DFT results

dried a-SiO₂ slab with a free OH coverage of 1.4 nm⁻² and strained Si exposed at the surface, C atom (bonded to 2 H, N and C; one of 4 alike) of intact adsorbed SiH2(NEt2)2, adsorption density 0.69 nm⁻²
functional: r2SCAN ΔSCF on r2SCAN+rVV10 geometries
remark: not checked against measurements; one small patch, and a learned potential made the glass; the surface is metastable, as it has a lower form; at best metastable, as a reacted form is lower
ΔBE C 1s vs. C bonded to 2 H, N and C in SiH2(NEt2)2(g): 0.93 eV
initial-state part of the C 1s shift (relative to C bonded to 2 H, N and C in gaseous SiH2(NEt2)2): 1.52 eV
final-state (screening) part of the C 1s shift (relative to C bonded to 2 H, N and C in gaseous SiH2(NEt2)2): -0.59 eV

pristine (001) facet of m-HfO₂, C atom (bonded to 3 H and N; C-N 1.46 Å; one of 2 alike) of intact adsorbed SiMe2(NMe2)2, adsorption density 0.95 nm⁻²
functional: HSE06 ΔSCF on r2SCAN+rVV10 geometries
remark: not checked against measurements; the surface is metastable, as it has a lower form; a bond of the surface opens
C 1s binding energy shift relative to C bonded to 3 H and one N in gas-phase SiMe2(NMe2)2: 0.23 eV

Ru(0001) with 1 ML of H in fcc sites, C atom (bonded to 3 H and C; one of 6 alike) of intact adsorbed SiH2(NHtBu)2, adsorption density 0.63 nm⁻²
functional: r2SCAN ΔSCF on r2SCAN+rVV10 geometries
remark: not checked against measurements; at best metastable, as a reacted form is lower; the hole is probably overscreened in this small cell; a charge-transfer final state, so the main line may lie higher
core-level C 1s binding-energy shift (relative to C bonded to 3 H and C in gaseous SiH2(NHtBu)2, after adding the adsorbate-free surface's work function): -0.28 eV
final-state (screening) part of the C 1s shift (relative to C bonded to 3 H and C in gaseous SiH2(NHtBu)2, after adding the adsorbate-free surface's work function): -1.17 eV

OH-terminated m-ZrO₂(1̄11) (4.5 bridging OH nm⁻²), C atom (bonded to 3 F and C) of intact adsorbed CF3COOH, adsorption density 0.75 nm⁻²
functional: PBEsol ΔSCF on r2SCAN+rVV10 geometries
remark: not checked against measurements; at best metastable, as a reacted form is lower; a bond of the surface opens
C 1s core-level shift with respect to C bound to 3 F and another C in gaseous CF₃COOH: -2.32 eV

amorphous Al₂O₃ with 7.2 OH groups/nm², C atom (bonded to 3 H and N; one of 4 alike) of intact adsorbed SiMe2(NMe2)2, adsorption density 0.90 nm⁻²
functional: r2SCAN ΔSCF on r2SCAN+rVV10 geometries
remark: not checked against measurements; one small patch, and a learned potential made the glass; the surface is metastable, as it has a lower form
C 1s binding energy shift relative to C bonded to 3 H and one N in gas-phase SiMe2(NMe2)2: 0.19 eV

nitrided SiO2 on the polar faces of 4H-SiC, C atom (bonded to 1 H at 1.09 Å and 3 Si at 1.84 to 1.95 Å; bonded to the added H; 0.8 Å into the 4H-SiC from the interface at the C face (000-1) of 4H-SiC) at interstitial H (charge -1; 0.2 Å into the amorphous SiO2 from the interface at the C face (000-1) of 4H-SiC) in a stack
functional: PBEsol ΔSCF on HSE06 geometries
remark: atoms' shifts narrowly missed their lab check; one small model of the interface; atoms move off their sites
ΔEB(C 1s) relative to the same atom in the defect-free system: -2.39 eV
contribution of initial-state effects to the carbon 1s XPS shift compared with the same atom without the defect: -2.53 eV
C 1s chemical shift due to final-state effects, relative to the same atom in the defect-free system: 0.14 eV